Simulation summary

TiMoN2 [P-3m1], at 15 GPa by PBEsol → unit-cell edge length a 2.789 Å, cell parameter along the c axis 5.474 Å, theoretical density 7.735 g cm⁻³, average nearest-neighbour interatomic distance 2.099 Å
ordered In0.75Al0.25P0.75As0.25 [No. 156] by r2SCAN → unit-cell edge length a 4.121 Å, cell parameter along the c axis 13.59 Å, theoretical density 4.479 g cm⁻³, average nearest-neighbour interatomic distance 2.497 Å, minimum first-shell distance around In 2.541 Å, longest center-to-vertex distance in the In coordination polyhedron 2.631 Å
rhombohedral CsGeCl3 [No. 160], -0.75% isotropic strain within the (0001) plane by PBE → unit-cell edge length a 7.682 Å, cell parameter along the c axis 9.800 Å, theoretical density 3.102 g cm⁻³, average nearest-neighbour interatomic distance 2.698 Å, minimum first-shell distance around Cs 3.850 Å, longest center-to-vertex distance in the Cs coordination polyhedron 4.035 Å; vs experiment: unstrained CsGeCl3 (hexagonal): density 3.15 g/cm³ (298 K)
LiTl2NiF6 [Fm-3m] by PBE+U → unit-cell edge length a 8.106 Å
Mn2AsPO8 [No. 7] by PBE+U → unit-cell edge length a 9.346 Å, lattice constant b 5.065 Å, cell parameter along the c axis 9.038 Å, lattice angle β of the conventional cell 112.9 degrees
InAl2N3 [No. 186] by PBEsol → unit-cell edge length a 3.240 Å, cell parameter along the c axis 15.92 Å, theoretical density 4.838 g cm⁻³, average nearest-neighbour interatomic distance 1.924 Å, minimum first-shell distance around N 1.870 Å, longest center-to-vertex distance in the N coordination polyhedron 2.183 Å
SnSi3O8 [P-4m2], at 6 GPa by PBE → unit-cell edge length a 5.347 Å, cell parameter along the c axis 7.943 Å, theoretical density 2.420 g cm⁻³, average nearest-neighbour interatomic distance 1.618 Å, Sn-site bond length averaged over the 4 nearest neighbours 1.883 Å
In2Ga5As7 [No. 1], -1.2% isotropic strain within the (100) plane by r2SCAN → unit-cell edge length a 4.045 Å, lattice constant b 9.219 Å, cell parameter along the c axis 9.906 Å, theoretical density 5.473 g cm⁻³, average nearest-neighbour interatomic distance 2.463 Å, minimum first-shell distance around As 2.424 Å